Simulation summary

DFT (r2SCAN) predicts that Fe3Ni [P4/nmm] has a volume per atom of 12 Å^3/atom.